First-principles data

With transition-state theory on optB88-vdW//r2SCAN+rVV10, we obtain for the reaction [C6H17N2Si]* + Ru(C6H6)(chd) → [C6H17N2Si]Ru(C6H6)* + chd (Ru(C6H6)(chd) = (benzene)(1,3-cyclohexadiene)ruthenium) at a full inhibitor layer of bis(dimethylamino)dimethylsilane (bound by SiMe2(NMe2)2 → SiC6H17N2* + ½ H2; 1.9 per nm²) on clean (0001) facet of Ru (A = 1.57 nm², P = 10 Pa) (remark: not checked against measurements; from a constrained structure, not a true saddle; the true top may be higher; with estimated vibrations) a decadic logarithm of the rate coefficient in s⁻¹ for reaction out of the adsorbed state at 250 °C of -12.9.

Calculations on the reaction Hf(NMe2)4 → Hf(NMe2)3* + NMe2* (Hf(NMe2)4 = tetrakis(dimethylamido)hafnium) at a full inhibitor layer of butanethiol (bound by BuSH → C4H9S* + ½ H2; 5.4 per nm²), less one molecule per cell, on clean (111) facet of Pt (A = 1.67 nm², P = 10 Pa) with transition-state theory on optB88-vdW//r2SCAN+rVV10 (remark: not checked against measurements; a surface atom is drawn up, over an unknown barrier; an unconfirmed saddle; the inhibitors move aside, over an unknown barrier; with estimated vibrations) yield a decadic logarithm of the rate coefficient in s⁻¹ for reaction out of the adsorbed state at 250 °C of -18.8.

Calculations on the reaction HfCp(NMe2)3 → C11H22HfN3* + H* (by C-H scission; HfCp(NMe2)3 = (cyclopentadienyl)tris(dimethylamido)hafnium) at a full inhibitor layer of pyrrole (bound by pyrrole → C4H4N* + ½ H2; 4.7 per nm²), less one molecule per cell, on clean (110) facet of W (A = 1.48 nm², P = 10 Pa) with transition-state theory on rev-vdW-DF2//r2SCAN+rVV10 (remark: not checked against measurements; with estimated vibrations) yield a decadic logarithm of the rate coefficient in s⁻¹ for reaction out of the adsorbed state at 250 °C of 1.2.

With transition-state theory on HSE06-D3(BJ)//r2SCAN+rVV10, we obtain for the reaction MoO2Cl2 → MoO2Cl* + Cl* at a full inhibitor layer of butanethiol (bound by BuSH + OH* → C4H9S* + H2O; 3.3 per nm²), less one molecule per cell, on non-crystalline HfO2 with 6.7 surface OH groups per square nanometer (A = 1.19 nm², P = 10 Pa) (remark: not checked against measurements; from a constrained structure, not a true saddle; one patch of a glass that a learned potential made; with estimated vibrations) a decadic logarithm of the rate coefficient in s⁻¹ for reaction out of the adsorbed state at 400 °C of 11.8.

With transition-state theory on optB88-vdW//r2SCAN+rVV10, we obtain for the reaction [C7H5O2]* + MoO2Cl2 → Cl* + [C7H5O2]MoO2Cl at a full inhibitor layer of benzoic acid (bound by PhCOOH + NH2* → C7H5O2* + NH3; 4.3 per nm²) on amorphous Si3N4 film surface with NH2 and NH site densities of 4.3 and 4.3 nm⁻², respectively (A = 1.16 nm², P = 10 Pa) (remark: not checked against measurements; a higher saddle may lie on the way; its edge-sharing tetrahedra may be unusually reactive; one patch of a glass that a learned potential made; the slab has a lower form; with estimated vibrations) a decadic logarithm of the rate coefficient in s⁻¹ for reaction out of the adsorbed state at 400 °C of -8.3.

With transition-state theory on HSE06-D3(BJ)//r2SCAN+rVV10, we obtain for the reaction Ru(C6H6)(chd·H)* + H2 → RuH(C6H6)* + chd·H2 on methylated amorphous SiO2 (a model of SiOCH), with 2.8 Si-CH3 and 1.4 OH per nm², carrying the product of O-H* + Ru(C6H6)(chd) → O-Ru(C6H6)(chd·H)* (A = 1.45 nm², P = 10 Pa) (remark: not checked against measurements; a lower path may exist; an unconfirmed saddle; one patch of a glass that a learned potential made; the saddle may be that of another motion; the slab may have a lower form; with estimated vibrations) a decadic logarithm of the rate coefficient in s⁻¹ for reaction out of the adsorbed state at 250 °C of -1.8.

With transition-state theory on rev-vdW-DF2//r2SCAN+rVV10, we obtain for the reaction OctSH → C8H17S* + H* (by C-H scission; OctSH = 1-octanethiol) on clean (110) facet of Mo (A = 1.54 nm², P = 10 Pa) (remark: this method missed its lab check on sticking probabilities; with estimated vibrations) a decadic logarithm of the rate coefficient in s⁻¹ for reaction out of the adsorbed state at 250 °C of 6.0.

Calculations on the reaction [C3H7Cl2Si]* + HfCp(NMe2)3 → NMe2* + [C3H7Cl2Si]Hf(C5H5)(NMe2)2* (HfCp(NMe2)3 = (cyclopentadienyl)tris(dimethylamido)hafnium) at a full inhibitor layer of trichloro(propyl)silane (bound by Si(nPr)Cl3 → SiC3H7Cl2* + Cl*; 2.0 per nm²) on bare Cu(111) (1.48 nm² cell, gas at 10 Pa) with transition-state theory on rev-vdW-DF2//r2SCAN+rVV10 (remark: not checked against measurements; an unconfirmed saddle; with estimated vibrations) yield a decadic logarithm of the rate coefficient in s⁻¹ for reaction out of the adsorbed state at 250 °C of -2.2.

With transition-state theory on HSE06-D3(BJ)//r2SCAN+rVV10, we obtain for the reaction O-H* + MoOCl4 → O-MoCl4(OH)* on amorphous WO3, OH coverage 4.1 nm⁻² (native WOx model) (A = 1.46 nm², P = 10 Pa) (remark: r2SCAN+rVV10 missed its lab check on sticking probabilities; one patch of a glass that a learned potential made; other bonds change too; the saddle may be that of another motion; with estimated vibrations) a decadic logarithm of the rate coefficient in s⁻¹ for reaction out of the adsorbed state at 250 °C of 2.9.

With transition-state theory on ωB97M-V//r2SCAN+rVV10, we obtain for the reaction O-H* + RuCpEt(CO)2 → O-Ru(C5H5)(CO)2* + C2H6 (RuCpEt(CO)2 = dicarbonyl(cyclopentadienyl)(ethyl)ruthenium) on hydroxylated monoclinic ZrO2(-111) with 4.5 bridging OH nm⁻² (A = 1.33 nm², P = 10 Pa) (remark: r2SCAN+rVV10 missed its lab check on sticking probabilities; the saddle may be that of another motion; with estimated vibrations) a decadic logarithm of the rate coefficient in s⁻¹ for reaction out of the adsorbed state at 250 °C of -2.8.

Calculations on the reaction SiCl4 → SiCl3* + Cl* on non-crystalline Al2O3 with 7.2 surface OH groups per square nanometer (A = 1.11 nm², P = 10 Pa) with transition-state theory on rev-vdW-DF2//r2SCAN+rVV10 (remark: this method missed its lab check on sticking probabilities; a higher saddle may lie on the way; includes a surface proton's move; one patch of a glass that a learned potential made; other bonds change too; the slab has a lower form; with estimated vibrations) yield a decadic logarithm of the rate coefficient in s⁻¹ for reaction out of the adsorbed state at 250 °C of 10.7.

Calculations on the reaction SiPh(OMe)3 → SiPh(OMe)2* + OMe* (SiPh(OMe)3 = trimethoxy(phenyl)silane) on pristine (100) surface of TiN (A = 1.16 nm², P = 10 Pa) with transition-state theory on optB88-vdW//r2SCAN+rVV10 (remark: r2SCAN+rVV10 missed its lab check on sticking probabilities; crowded by its periodic images) yield a decadic logarithm of the rate coefficient in s⁻¹ for reaction out of the adsorbed state at 250 °C of 5.1.